First-principles data

PtNiGe2 [Pmn21, orthorhombic] by DFT (PBEsol) → cell volume per atom 14.8 Å3/atom